Calculated properties

We ran r2SCAN-D4/SMD//B3LYP-D4 with no outer waters on ligand substitution in aqueous medium ([NbO(OH)3(H2O)2] + C10H16N2O8 ⇄ [NbO(C10H13N2O8)(H2O)] + 4 H2O) (ligand, in any protonation state: ethylenediaminetetraacetate) (remark: not checked against measurements, and ωB97M-V/SMD's mean absolute error on binding constants is 9.3 log units) and found that its log10 of the equilibrium constant at 25 °C is 13.0.